{"compound": "cubic BN", "system": "Co_{B} defect, q = -1, spin state 2S = 3", "method": "PBEsol (partly with r²SCAN force constants) + T-matrix", "remark": "not checked against measurements; the defect's scattering is probably a little low; a charged defect's resonance can depend on the cell's size; leaves out scattering by the defect's spin or reorientation", "lowest resonant phonon-scattering frequency, sharp or broad, from the scattering phase shifts [THz]": 6.9}
{"compound": "zinc blende SiC", "system": "I_{C} defect, charge state +1", "method": "HSE06 (partly with r²SCAN force constants) + T-matrix", "remark": "not checked against measurements; the defect's scattering is probably a little low; a charged defect's resonance can depend on the cell's size; from a small supercell, whose images affect the defect strongly", "lowest resonant phonon-scattering frequency, sharp or broad, from the scattering phase shifts [THz]": 3.4}
{"compound": "Si", "system": "H_{Si} defect, q = +1, off-site relaxation to a geometry resembling H_i + neighboring vacancy", "method": "r²SCAN + T-matrix", "remark": "not checked against measurements; rough, as an atom is too loosely held to be harmonic", "lowest resonant phonon-scattering frequency, sharp or broad, from the scattering phase shifts [THz]": 2.0}
{"compound": "zinc-blende GeSi", "space_group": "F-43m", "system": "interstitial Au, ordered model, charge +1", "method": "HSE06 (partly with r²SCAN force constants) + T-matrix", "remark": "not checked against measurements; the real, disordered material conducts heat much less well; rough, as an atom is too loosely held to be harmonic", "lowest resonant phonon-scattering frequency, sharp or broad, from the scattering phase shifts [THz]": 0.82}
{"compound": "monoclinic HfO₂", "system": "Cu_{Hf} defect, spin-1/2 defect with net charge -2, Cu in an off-center position", "method": "HSE06 (partly with r²SCAN force constants) + T-matrix", "remark": "not checked against measurements; the defect's scattering is probably a little low; a charged defect's resonance can depend on the cell's size; leaves out scattering by the defect's spin or reorientation; the host's anharmonic force constants fit less well than usual", "lowest resonant phonon-scattering frequency, sharp or broad, from the scattering phase shifts [THz]": 3.0}
{"compound": "gallium nitride (GaN)", "system": "Ag_{Ga} defect, charge state -2", "method": "HSE06 (partly with r²SCAN force constants) + T-matrix", "remark": "not checked against measurements; the defect's scattering is probably a little low; a charged defect's resonance can depend on the cell's size", "lowest resonant phonon-scattering frequency, sharp or broad, from the scattering phase shifts [THz]": 2.3}
{"compound": "α-Al2O3", "space_group": "R-3c", "system": "interstitial Fe, charge +3, 1 unpaired electron", "method": "HSE06 (partly with r²SCAN force constants) + T-matrix", "remark": "not checked against measurements; the defect's scattering is probably a little low; a charged defect's resonance can depend on the cell's size; leaves out scattering by the defect's spin or reorientation", "lowest resonant phonon-scattering frequency, sharp or broad, from the scattering phase shifts [THz]": 6.1}
{"compound": "aluminum nitride (AlN)", "system": "Ta_{Al} defect, defect charge +1, spin magnetic moment 1 μ_B", "method": "r²SCAN + T-matrix", "remark": "not checked against measurements; the defect's scattering is probably a little low; a charged defect's resonance can depend on the cell's size; leaves out scattering by the defect's spin or reorientation; the force constants are rough", "lowest resonant phonon-scattering frequency, sharp or broad, from the scattering phase shifts [THz]": 2.5}
{"compound": "aluminum arsenide (AlAs)", "system": "O_{As} defect, charge state +1, O relaxed off-center", "method": "HSE06 (partly with r²SCAN force constants) + T-matrix", "remark": "not checked against measurements; the defect's scattering is probably a little low; a charged defect's resonance can depend on the cell's size", "lowest resonant phonon-scattering frequency, sharp or broad, from the scattering phase shifts [THz]": 4.5}
{"compound": "aluminum antimonide (AlSb)", "system": "Oᵢ defect, charge state -2", "method": "PBEsol (partly with r²SCAN force constants) + T-matrix", "remark": "not checked against measurements; the defect's scattering is probably a little low; a charged defect's resonance can depend on the cell's size", "lowest resonant phonon-scattering frequency, sharp or broad, from the scattering phase shifts [THz]": 2.8}
{"compound": "gallium phosphide (GaP)", "system": "Cuᵢ defect, charge state +1", "method": "PBEsol (partly with r²SCAN force constants) + T-matrix", "remark": "not checked against measurements; the defect's scattering is probably a little low; a charged defect's resonance can depend on the cell's size", "lowest resonant phonon-scattering frequency, sharp or broad, from the scattering phase shifts [THz]": 1.9}
{"compound": "C", "space_group": "Fd-3m", "system": "Ba_{C} defect, q = +2, spin state 2S = 2", "method": "HSE06 (partly with r²SCAN force constants) + T-matrix", "remark": "not checked against measurements; leaves out scattering by the defect's spin or reorientation; from a small supercell, whose images affect the defect strongly", "lowest resonant phonon-scattering frequency, sharp or broad, from the scattering phase shifts [THz]": 3.7}